Calculated properties

Within CCSD(T)//ωB97X-D3(BJ), the gas-phase dissociative ionization e⁻ + SnEt2Cl → SnEt2⁺ + Cl + 2 e⁻ (remark: not checked against measurements) is found to have a thermochemical threshold at 0 K of 10.49 eV. the gas-phase dissociative electron attachment e⁻ + La(NEtMe)2(OH) → La(NEtMe)2⁻ + OH was studied in r2SCAN-D4//ωB97X-D3(BJ) (remark: not checked against measurements), where its thermochemical threshold at 0 K equals 4.63 eV. dissociative ionization of gas-phase HfCl<sub>3</sub>(OAc) by electron impact to give HfCl<sub>2</sub>(OAc)⁺ + Cl + 2e⁻ was studied in CCSD(T)//ωB97X-D3(BJ) (remark: not checked against measurements), where its thermochemical threshold at 0 K equals 11.57 eV. Within CCSD(T)//ωB97X-D3(BJ), the gas-phase ion-pair formation e⁻ + AsMe2(OSiMe3) → AsMe2⁺ + OSiMe3⁻ + e⁻ (remark: not checked against measurements) is found to have a thermochemical threshold at 0 K of 8.68 eV. Within CCSD(T)//ωB97X-D3(BJ), the gas-phase dissociative electron attachment e⁻ + RhCp(PH3) → Rh(PH3) + Cp⁻ (remark: not checked against measurements; a ground state's spin is unsure) is found to have a thermochemical threshold at 0 K of 1.30 eV. Within ωB97M-V//ωB97X-D3(BJ), the gas-phase dissociative electron attachment e⁻ + AlCl2(iPr-amd) → AlCl(iPr-amd)⁻ + Cl (iPr-amd: N,N'-diisopropylacetamidinato) (remark: not checked against measurements) is found to have a thermochemical threshold at 0 K of 4.45 eV. Within ωB97M-V//ωB97X-D3(BJ), the gas-phase dissociative ionization e⁻ + SbCl2(NHtBu) → SbCl2 + NHtBu⁺ (rearranged) + 2 e⁻ (remark: not checked against measurements) is found to have a thermochemical threshold at 0 K of 7.61 eV. Within PBE0-D3(BJ)//ωB97X-D3(BJ), the gas-phase ion-pair formation e⁻ + Nb(iPr)F<sub>4</sub> → NbF<sub>4</sub>⁻ + iPr⁺ + e⁻ (remark: not checked against measurements) is found to have a thermochemical threshold at 0 K of 8.03 eV.